Simulation summary

compound, system, theory, remark, result
amorphous GeSe2, "reaction Ge-Se + H2O → Ge-OH + H-Se of one molecule with one Ge-Se bond, at one 2.36 Å bond picked as typical, with the attacked Ge bonded to 4 Se, and the leaving Se to 2 Ge at an angle of 95° to the bond, before the molecule comes", r2SCAN+rVV10, a learned potential made the glass, partial charge of the attacked germanium from Bader analysis 0.97 e; partial charge (Bader) on the leaving Se -0.48 e
GeS2 with an amorphous structure, "reaction Ge-S + H2 → Ge-H + H-S of one molecule with one Ge-S bond, pre-reaction complex at a representative 2.22 Å Ge–S bond, attacked Ge coordinated by 4 S, leaving S by 2 Ge at 106° to that bond", r2SCAN+rVV10, a learned potential made the glass, partial charge of the attacked germanium from Bader analysis 1.41 e; partial charge (Bader) on the leaving S -0.70 e; Bader charge on the attacking H atom of the molecule -0.02 e; q_Bader(transferred H) 0.00 e
GeO2 with an amorphous structure, "reaction Ge-O + CH3OH → Ge-OCH3 + H-O of one molecule with one Ge-O bond, clean site, no molecule yet, reactive Ge–O bond of 1.77 Å, one chosen for a low product, attacked Ge bound to 4 O, leaving O bound to 2 Ge, angle 111° to the bond", r2SCAN+rVV10, a learned potential made the glass, partial charge of the attacked germanium from Bader analysis 2.52 e; partial charge (Bader) on the leaving O -1.20 e
GeSe with an amorphous structure, "reaction Ge-Se + H2 → Ge-H + H-Se of one molecule with one Ge-Se bond, at one 2.53 Å bond picked for a low transition state, with the attacked Ge bonded to 2 Se and 1 Ge, and the leaving Se to 2 Ge at an angle of 99° to the bond, before the molecule comes", r2SCAN+rVV10, a learned potential made the glass, partial charge of the attacked germanium from Bader analysis 0.58 e; partial charge (Bader) on the leaving Se -0.62 e